AuAg5Zn6 in Cmmm, Ga substituting for Zn (next to 6 Ag and 2 Au), 1 in 18
functional: DFT-HSE06
substitution energy: 0.18 eV